{"compound": "amorphous SiBCN with 8% H (modelled as Si28B24N54C8H10)", "system": "reaction Si-C + H2O → Si-OH + H-C of one molecule with one Si-C bond, lowest found in a search over such bonds", "method": "PBE0-D3(BJ) on r2SCAN+rVV10 geometries", "remark": "the same calculation in r2SCAN+rVV10 missed its lab check on reaction energies; the glass is a bond-switching model; this glass's gap and easiest reactions may be those of defects", "energy change on reaction, starting from the free gas and the gas-free glass (negative when favoured) [eV]": -1.45}
{"compound": "Al(CH3)Cl* → AlCl* + CH3* on Mo(111)", "method": "optB88-vdW//rev-vdW-DF2", "remark": "this method puts whole depositions too far uphill", "energy change of the surface reaction, each species adsorbed on its own [eV]": -0.02}
{"compound": "SiFCH3* -> SiCH3* + F* on IrSi(011) with Si termination, in the b < a < c setting", "method": "RPBE//rev-vdW-DF2", "remark": "not checked against measurements", "energy change of the surface reaction, each species adsorbed on its own [eV]": -0.14}
{"compound": "amorphous Si3N4 with 4.3 NH2 and 4.3 NH per nm²", "system": "reaction N-[C2H6ClSi]* + HfCl4 → N-HfCl3* + [C2H6ClSi]Cl at a full inhibitor layer of dichlorodimethylsilane (bound by SiMe2Cl2 + H* → SiC2H6Cl* + HCl; 2.6 per nm²), 1.16 nm² cell", "method": "optB88-vdW//r2SCAN+rVV10", "remark": "not checked against measurements; its edge-sharing tetrahedra may be unusually reactive; one patch of a glass that a learned potential made; the slab has a lower form", "reaction energy to the adsorbed products, relative to the separated reactants [eV]": 0.39, "ΔE, separated reactants → separated products [eV]": 0.74}
{"compound": "the reaction Si3H8* → SiH3SiH2SiH2* + H* on Si-terminated PtSi(011) (axes b < a < c)", "method": "r2SCAN+rVV10//rev-vdW-DF2", "remark": "not checked against measurements", "energy change of the surface reaction, each species adsorbed on its own [eV]": -1.68}
{"compound": "splitting of AlH(CH3)* into AlH* and CH3* on the Al3Ta(110) surface with aluminum as the outermost layer", "method": "optB88-vdW//rev-vdW-DF2", "remark": "this method puts whole depositions too far uphill", "energy change of the surface reaction, each species adsorbed on its own [eV]": 0.68}
{"compound": "hydrogenated amorphous silicon carbon nitride (SiCN:H) with 39 at.% H (model composition Si36N22C28H54)", "system": "reaction Si-H + H2S → Si-SH + H2 of one molecule with one Si-H bond, for cleavage of one typical Si–H bond of length 1.5 Å, Si center bound to 1 H, 1 N and 2 C, departing H bound to 1 Si", "method": "r2SCAN+rVV10", "remark": "this method missed its lab check on reaction energies; the glass is a bond-switching model", "ΔE_rxn (vs. free molecule + empty glass, by-product removed to the gas phase, negative = favourable) [eV]": -0.62}
{"compound": "reaction Ru(CH2CHCH2)2(cod)* + O* → Ru(CH2CHCH2)2* + cyclo[CH(O)CH2CH2CHCHCH2CH2CH]* on Ru(0001)", "system": "cod: 1,5-cyclooctadiene", "method": "r2SCAN+rVV10//rev-vdW-DF2", "remark": "this method puts whole depositions too far uphill", "energy change of the surface reaction, each species adsorbed on its own [eV]": -1.90}
{"compound": "dissociation of SiClN(C(CH3)(NCH3))(CH3)* into Me-amd* and SiCl* on Ni/Si-terminated NiSi(111)", "system": "Me-amd: N,N'-dimethylacetamidinate", "method": "RPBE//rev-vdW-DF2", "remark": "not checked against measurements", "energy change of the surface reaction, each species adsorbed on its own [eV]": -1.16}
{"compound": "hydroxylated monoclinic HfO2(-111) with 2.3 terminal and 2.3 bridging OH/nm²", "system": "reaction O-Hf(NMe2)3* + O → O-Hf(NMe2)2(NMeCH2)* + OH (hydrogen abstraction by a radical; following O-H* + Hf(NMe2)4 → O-Hf(NMe2)3* + HNMe2; the grafted Hf is bonded to two O of the surface), surface cell area 1.31 nm²", "method": "rev-vdW-DF2//r2SCAN+rVV10", "remark": "not checked against measurements", "energy of reaction between isolated reactants and isolated products [eV]": -0.84, "reaction energy from separated reactants to separated products, best site found [eV]": -0.95}
{"compound": "C2H5* → CH3CH* + H* on C49 TiSi2(021) (Si-terminated, a < c < b setting)", "method": "RPBE//rev-vdW-DF2", "remark": "not checked against measurements", "energy change of the surface reaction, each species adsorbed on its own [eV]": 0.57}
{"compound": "Si(100)(2×1)-H, one H atop each dimer atom", "system": "etch step (*Si)SiI3 + I(g) → *Si• + SiI4(g) (I• breaking the last Si-Si back bond; once the site has reacted with 2 HI), surface unit cell of 1.18 nm²", "method": "RPBE//r2SCAN+rVV10", "remark": "not checked against measurements; its electronic state is in doubt; other bonds change too; without the halogen atom's spin-orbit coupling", "ΔE from separated reactants to adsorbed products, prior to desorption [eV]": -1.90}
{"compound": "CH2OH* -> CHOH* + H* on RhSi(011) with the MnP structure, Si-terminated, in the b < a < c setting", "method": "r2SCAN+rVV10//rev-vdW-DF2", "remark": "not checked against measurements", "energy change of the surface reaction, each species adsorbed on its own [eV]": 0.36}
{"compound": "Cl-covered Ge(111)", "system": "reaction SiH3(g) + Cl* → SiH3Cl(g) (abstraction by a radical) at a surface Ge atom, 1.25 nm² cell", "method": "HSE06-D3(BJ)//r2SCAN+rVV10", "remark": "not checked against measurements; its electronic state is in doubt", "energy of the adsorbed products relative to the separated reactants, before desorption [eV]": -1.45, "desorption energy E_des (gaseous product) [eV]": 0.40}
{"compound": "Al(CH3)2F* → Al(CH3)F* + CH3* on Rh(111)", "method": "rev-vdW-DF2", "remark": "this method puts whole depositions too far uphill", "energy change of the surface reaction, each species adsorbed on its own [eV]": -0.21}
{"compound": "fragmentation of surface-bound Ni(CH3N(CH3)CH2C(CH3)O) into adsorbed atomic nickel and adsorbed CH3N(CH3)CH2C(CH3)O on the silicon-terminated NiSi2(111) facet", "method": "optB88-vdW//rev-vdW-DF2", "remark": "this method puts whole depositions too far uphill", "energy change of the surface reaction, each species adsorbed on its own [eV]": 0.13}
{"compound": "the reaction Al(N(CH3)2)* → Al* + N(CH3)2* on Al-terminated γ-TiAl(110)", "method": "r2SCAN+rVV10//rev-vdW-DF2", "remark": "this method puts whole depositions too far uphill; the slab's lower magnetic state isn't used", "energy change of the surface reaction, each species adsorbed on its own [eV]": 0.55}
{"compound": "amorphous SiO2 surface bearing 4.1 OH groups per nm²", "system": "reaction PhPO3H2 → C6H6O3P* + H* (by O-H scission, opening one of the surface's Si-O bonds; PhPO3H2 = phenylphosphonic acid), 1.45 nm² surface unit cell", "method": "ωB97M-V//r2SCAN+rVV10", "remark": "not checked against measurements; one patch of a glass that a learned potential made; the slab has a lower form", "ΔE_rxn (separated reactants → adsorbed products, surface annealed) [eV]": -1.31}
{"compound": "CH3CH(CH3)NH* → CH3CH(CH3)N* + H* on the Al-terminated θ-CuAl2(001) surface", "method": "r2SCAN+rVV10//rev-vdW-DF2", "remark": "not checked against measurements", "energy change of the surface reaction, each species adsorbed on its own [eV]": -0.01}
{"compound": "conversion of N2H4* and O* to NH2NH* and OH* on the mixed Mo–N termination of β-Mo2N(001)", "method": "RPBE//rev-vdW-DF2", "remark": "not checked against measurements", "energy change of the surface reaction, each species adsorbed on its own [eV]": -0.26}
{"compound": "CH2NH2* fragmentation step giving CH2* + NH2* on a RhAl(110) slab with an Al/Rh mixed termination", "method": "rev-vdW-DF2", "remark": "not checked against measurements", "energy change of the surface reaction, each species adsorbed on its own [eV]": 0.15}
{"compound": "formation of ScI2* and I* from adsorbed ScI3 on (010)-oriented ScSi with Sc/Si surface termination (Miller indices for c < a < b)", "method": "r2SCAN+rVV10//rev-vdW-DF2", "remark": "this method puts whole depositions too far uphill; the program warned about an electronic state", "energy change of the surface reaction, each species adsorbed on its own [eV]": 0.30}
{"compound": "the reaction Al(CH3)F* → AlF* + CH3* on Al/Ni-terminated NiAl(110)", "method": "optB88-vdW//rev-vdW-DF2", "remark": "this method puts whole depositions too far uphill", "energy change of the surface reaction, each species adsorbed on its own [eV]": 0.87}
{"compound": "reaction Ti(CH3CH(CH3)O)4(NH3)* → Ti(CH3CH(CH3)O)4(NH2)* + H* on N/Ti-terminated TiN(100)", "method": "optB88-vdW//rev-vdW-DF2", "remark": "this method puts whole depositions too far uphill", "energy change of the surface reaction, each species adsorbed on its own [eV]": -0.05}
{"compound": "the reaction CH2CHC* → CHCHC* + H* on Si-terminated Mo3Si(110)", "method": "rev-vdW-DF2", "remark": "not checked against measurements", "energy change of the surface reaction, each species adsorbed on its own [eV]": 0.12}
{"compound": "otherwise adsorbate-free Al0.5Ga0.5As(110) surface", "system": "reaction H* + H* → H2(g) (recombinative desorption) at two bonded surface atoms (Ga-H and As-H), surface cell area 1.36 nm²", "method": "r2SCAN+rVV10", "remark": "not checked against measurements; one random arrangement of the alloy", "ΔE_rxn (separated products) [eV]": 0.16, "surface reaction energy excluding product desorption [eV]": 0.08, "desorption energy E_des (gaseous product) [eV]": 0.08}
{"compound": "Cu(100), with half a layer of Cl in fourfold hollows (c(2×2))", "system": "reaction BuSH → SBu* + H* (by S-H scission, on the surface's metal atoms; BuSH = butanethiol), 1.01 nm² surface unit cell", "method": "optB88-vdW//r2SCAN+rVV10", "remark": "not checked against measurements; other bonds change too", "reaction energy to the adsorbed products, relative to the separated reactants [eV]": 0.63}
{"compound": "clean strained-Si (001) surface (2×1, +3.0% in-plane strain)", "system": "reaction Ga (second layer) + Si (top layer) → Ga (top layer) + Si (second layer) (direct exchange between the top two layers; the two bonded atoms swap places directly, with no adatom or vacancy to help), surface cell area 2.51 nm²", "method": "r2SCAN+rVV10", "remark": "not checked against measurements; a bare dimer is flat rather than buckled in some state; on this stretched face a flat dimer may be lower; other bonds change too", "reaction energy (ΔE_rxn) [eV]": -0.54}
{"compound": "SiH2Cl_ads → SiHCl_ads + H_ads on silicon-terminated tetragonal MoSi2(112)", "method": "rev-vdW-DF2", "remark": "not checked against measurements", "energy change of the surface reaction, each species adsorbed on its own [eV]": -0.34}
{"compound": "CH3NCH2* → CH2NCH2* + H* on Ir(111)", "method": "r2SCAN+rVV10//rev-vdW-DF2", "remark": "not checked against measurements", "energy change of the surface reaction, each species adsorbed on its own [eV]": 0.10}
{"compound": "the reaction SiHN(CH3)2* → SiN(CH3)2* + H* on Si-terminated HfSi(210) (axes b < c < a)", "method": "r2SCAN+rVV10//rev-vdW-DF2", "remark": "not checked against measurements", "energy change of the surface reaction, each species adsorbed on its own [eV]": 0.31}
{"compound": "surface reaction WHOCl3* + H* ⟶ WOCl3* + H2* on the W(110) slab", "method": "RPBE//rev-vdW-DF2", "remark": "this method puts whole depositions too far uphill", "energy change of the surface reaction, each species adsorbed on its own [eV]": 0.11}